First-principles data

compound, space group, case, theory, remark, result
Hf2ZrAl intermetallic, #123, "Pb on the Al site, site fraction 1/8", r2SCAN meta-GGA, -, substitution energy 0.64 eV
CsRbAg2HfSe4, #3, "Ta on the Hf site, site fraction 1/4", PET-OMat-S+D3(BJ) (machine-learned potential), -, substitution energy 1.95 eV
Rb2PdCl3I (110), #38, 8.2 Å thick layer, WC, -, electron affinity 3.87 eV
L21 TiCu2Al, -, "Ni on the Cu site, site fraction 1/16", optB86b-vdW, doubtful: it includes the strain energy of another functional's geometry, substitution energy -0.76 eV
lanthanum platinum selenide (La6PtSe5), #12, -, HSE06 hybrid DFT, -, density of states within about 0.4 eV of the Fermi level 0.473 states/eV per atom
Ti2Co intermetallic, -, "(001) slab, ~10 Å slab cut parallel to {100} of the cubic parent structure, with Nb occupying the outermost Ti sites", r2SCAN meta-GGA, doubtful, work function 4.26 eV
Ti2TlC MAX phase, -, -, DFT-LDA, -, density of states within about 0.4 eV of the Fermi level 0.390 states/eV per atom
Li4BaBi2 intermetallic, #166, "(10-10) facet, 7.0 Å thick layer", vdW-DF3-opt1, doubtful: it includes the strain energy of another functional's geometry, surface energy 0.78 J/m2
La3RhNi2Sn3 intermetallic, #189, "(10-10) facet, 6.4 Å thick layer", BEEF-vdW, -, density of states within about 0.2 eV of the Fermi level 0.866 states/eV per atom
Ti3Al, P63/mmc, "As substituting for Ti, 1 in 18", r2SCAN+SOC, -, substitution energy -0.71 eV
RhSi2, C2/m, -, r2SCAN meta-GGA, -, density of states within about 0.4 eV of the Fermi level 0.245 states/eV per atom
Zn6S3Se2Te, #156, "neutral interstitial O atom, 36 atoms/cell", HSE06 hybrid DFT, -, calculated widest gap near the Fermi level 1.524 eV; calculated gap between filled and empty levels 1.524 eV
GaBN2 (11-20), #156, 4.3 Å thick layer, mTASK, -, electron affinity 2.19 eV
sodium magnesium indium selenide (NaMg2InSe4), #121, -, HSE06 hybrid DFT, -, lattice constant a 6.241 Å; lattice constant c 11.67 Å; density 3.671 g/cm³; mean distance to the nearest neighbour 2.619 Å; shortest distance between two atoms 2.590 Å
TaNi3, -, "(0001) film, about 13 Å thick, with Co for the outermost Ni", HSE06 hybrid DFT, doubtful: the result may owe much to the strain of another method's geometry, density of states within about 0.2 eV of the Fermi level 0.262 states/eV per atom; spin polarisation near the Fermi level 4.35 %
TaIr5Al4 intermetallic, #123, "Nb on the Ta site, site fraction 1/4", r2SCAN meta-GGA, -, density of states within about 0.4 eV of the Fermi level 0.192 states/eV per atom
magnesium platinum aluminum silicide (Mg2Pt4AlSi3), #115, "neutral antisite Al on the Mg sublattice, 40 atoms per supercell, pure elements as reference", MACE-MPA-0 (machine-learned potential), -, formation energy 0.88 eV
TiNi2Al5 intermetallic, #10, "Ga on the Al site (site 3 of 4), site fraction 1/20", r2SCAN meta-GGA, -, substitution energy 0.19 eV
TiPo (11-20), #194, 7.4 Å thick layer, HSE06 hybrid DFT, -, density of states within about 0.4 eV of the Fermi level 0.457 states/eV per atom
Co3AsO8, R-3m, "Bi substituting for As, 1 in 4", GGA-PBEsol, -, density of states within about 0.4 eV of the Fermi level 0.694 states/eV per atom; spin polarisation near the Fermi level -61.62 %; net spin moment of the cell 8 μB; largest spin moment on one atom 0.522 μB
SrYIr4 intermetallic, #216, "neutral antisite Ir on the Y sublattice, 24 atoms per supercell, pure elements as reference", AM05, doubtful: it includes the strain energy of another functional's geometry, formation energy 4.94 eV
TiMnRh2 intermetallic, #123, "neutral Ti monovacancy, 32 atoms/cell", r2SCAN meta-GGA, -, density of states within about 0.4 eV of the Fermi level 0.380 states/eV per atom; spin polarisation near the Fermi level 32.84 %; net spin moment of the cell 38.26 μB; largest spin moment on one atom 4.157 μB
ordered Rb0.5K0.5C (010), #62, 11.4 Å thick layer, HSE06 hybrid DFT, -, ionization potential 4.25 eV
Y2Zn2Al intermetallic, #127, -, r2SCAN+rVV10, -, density of states within about 0.2 eV of the Fermi level 0.806 states/eV per atom
Cu4Zn3 intermetallic, #148, "Ga on the Zn site, site fraction 1/12", r2SCAN meta-GGA, -, substitution energy -0.07 eV
Rh6CoPt2, C2/m, "(100) surface, 5.4 Å film", PBEsol+DMFT, -, largest lasting moment of a d shell in the paramagnet 1.356 μB; largest instantaneous moment of a d shell 1.857 μB; mass enhancement of the quasiparticles 1.644
Ba8AuIn2 intermetallic, #12, -, GGA-PBEsol, -, lowest optical phonon at the zone centre (negative if imaginary) 24.02 cm⁻¹
Y4RuNi3, P4/mmm, -, PET-OMat-S (machine-learned potential), -, shear modulus (Hill average) 35.31 GPa; Young's modulus (Hill average) 93.31 GPa; elastic constant C11 153.9 GPa; elastic constant C12 52.44 GPa; elastic constant C13 57.65 GPa; elastic constant C33 139.9 GPa
In2Ga2SSe3, Pm, "sheet, 1 layer", mTASK, -, hole mass (harmonic mean over directions) 3.941 m_e
Ru4Rh3 intermetallic, #176, -, HSE06 hybrid DFT, -, density of states within about 0.4 eV of the Fermi level 0.770 states/eV per atom
rubidium palladium fluoride (Rb3PdF5), #127, "Br on the F site (next to 4 Rb), site fraction 1/20", SevenNet-0+D3(BJ) (machine-learned potential), -, substitution energy 1.94 eV
CaLa2Ir, R-3m, -, HSE06 hybrid DFT, -, density of states within about 0.2 eV of the Fermi level 0.834 states/eV per atom; mean Fermi velocity 3.881 10⁵ m/s